[r2SCAN+rVV10] (101) surface of α-cristobalite SiO₂ with 4.9 Q³ silanols/nm², band of the Mo-Cl stretch of Cl bonded to Mo (mixed with the Mo-S stretch of SH bonded to Mo; one mode per cell) at the reacting site after the step O-MoOCl3* + H2S → O-MoOCl2(SH)* + HCl (earlier: MoOCl4 binds at O-H and loses Cl as HCl), cell area 1.6 nm² (remark: such values missed their lab check in r2SCAN+rVV10; the product may have lower forms; less sure, as it couples to atoms that were held): harmonic wavenumber = 370 cm-1